Within DFT (r2SCAN), Ag₃La in Fm-3m is found to have a C11 of 73.42 GPa, a C12 of 66.35 GPa and a C44 of -7.15 GPa.
IrPd2NiGe2 in P-4m2 was studied in SevenNet-0 (machine-learned potential), where its C11 equals 163.3 GPa, its C12 equals 136.5 GPa, its C13 equals 139.9 GPa, its C33 equals 272.1 GPa and its C44 equals -8.26 GPa.